Calculated properties

formula, case, method, remark, soft-mode frequency along a [cm-1], soft-mode frequency along b [cm-1], soft-mode frequency along c [cm-1], soft-mode share of the ionic permittivity along a, soft-mode share of the ionic permittivity along b, soft-mode share of the ionic permittivity along c
anatase-phase TiO2 with 1 Ca substituted for Ti and 2 H inserted interstitially in a cell of 8 formula units, "space group P1, fully optimized lattice, most stable atomic arrangement found, axes referred to ideal anatase with a ≤ b", r2SCAN+rVV10, "this method missed its lab check; the cell is polar, so this may be a frozen ferroelectric's response", 270, 132, 268, 0.14, 0.23, 0.23
"TiO2:Ga (rutile, 4 Ga_Ti + 2 V_O in 8 f.u.)", "lowest-energy configuration found, relaxed to zero stress, space group P1, parent rutile axes with a ≤ b", PBEsol, the same calculation in r2SCAN+rVV10 missed its lab check; the rutile cell is probably only metastable; undoped rutile TiO2 comes out much too soft, 230, 97, 349, 0.15, 0.14, 0.16
anatase TiO2 with 1 Al for Ti and 1 V for Ti in 8 formula units, "lowest arrangement found, stress-free, space group P2, the ideal anatase cell's axes a ≤ b", PBEsol, "the same calculation in r2SCAN+rVV10 missed its lab check; functionals disagree on whether it's polar; the cell is polar, so this may be a frozen ferroelectric's response", 39, 39, 217, 0.39, 0.39, 0.14
perovskite (SrHfO3)_8 cell with Sc occupying 1 and Ta occupying 1 of the Hf positions, "lowest-energy config. found, stress = 0, SG P-1, pseudocubic a ≤ b ≤ c", LDA, the same calculation in r2SCAN+rVV10 missed its lab check, 135, 144, 197, 0.21, 0.14, 0.12
anatase TiO2 with 2 In for Ti and 1 O vacancy in 8 formula units, "lowest arrangement found, stress-free, space group P1, the ideal anatase cell's axes a ≤ b", LDA, the same calculation in r2SCAN+rVV10 missed its lab check; the anatase cell is probably only metastable; the anatase cell is partly reconstructed, 475, 300, 238, 0.09, 0.09, 0.09
Ba-substituted perovskite SrTiO3 (3 Ba on Sr sites per 4 formula units), "lowest arrangement found, (111) film clamped to the lattice of SrRuO3, space group Pm, pseudocubic axes a ≤ b ≤ c", PBEsol, "the same calculation in r2SCAN+rVV10 missed its lab check; for one orientation of the dopants; the cell is polar, so this may be a frozen ferroelectric's response; r2SCAN+rVV10 missed a lab check of how strain shifts anatase's soft mode; omits the quantum motion that keeps real SrTiO3 non-polar", 158, 160, 160, 0.46, 0.11, 0.11
Sn-substituted perovskite BaTiO3 (4 Sn on Ti sites per 8 formula units), "single SQS, fully relaxed, space group Cc, pseudocubic a ≤ b ≤ c", r2SCAN+rVV10, this method missed its lab check, 240, 228, 228, 0.26, 0.12, 0.12
anatase TiO2 with 2 Al for Ti and 2 Sb for Ti in 8 formula units, "lowest arrangement found, stress-free, space group C2/m, the ideal anatase cell's axes a ≤ b", PBEsol, the same calculation in r2SCAN+rVV10 missed its lab check, 169, 73, 375, 0.21, 0.14, 0.15
rutile-phase TiO2, "(001) film, in-plane lattice parameters shifted 50% of the way to those of RuO2, space group P42/mnm, axes a ≤ b as in the ideal rutile cell", PBEsol, the same calculation in r2SCAN+rVV10 missed its lab check; r2SCAN+rVV10 missed a lab check of how strain shifts anatase's soft mode; undoped rutile TiO2 comes out much too soft, 116, 116, 93, 0.98, 0.98, 1
Ca-substituted perovskite SrTiO3 (4 Ca on Sr sites per 8 formula units), "one quasi-random cell, (001) film at -3% biaxial strain, space group P42mc, pseudocubic axes a ≤ b", r2SCAN+rVV10, "this method missed its lab check; the perovskite cell's tilts and polarity may come from its cation order; for one orientation of the dopants; the cell is polar, so this may be a frozen ferroelectric's response; r2SCAN+rVV10 missed a lab check of how strain shifts anatase's soft mode; omits the quantum motion that keeps real SrTiO3 non-polar", 96, 96, 55, 0.20, 0.20, 0.43
rock-salt phase of MgO, "(111) film clamped to the lattice of NbN, space group R-3m, pseudocubic axes a ≤ b ≤ c", r2SCAN+rVV10, this method missed its lab check; r2SCAN+rVV10 missed a lab check of how strain shifts anatase's soft mode, 328, 328, 328, 0.68, 0.68, 0.68
(111)-oriented SrTiO3/SrHfO3 perovskite superlattice, "(m, n) = (1, 3) cation planes, stress σ = 0, SG P21/c, pc axes a ≤ b ≤ c", r2SCAN+rVV10, this method missed its lab check; omits the quantum motion that keeps real SrTiO3 non-polar, 133, 189, 189, 0.15, 0.12, 0.12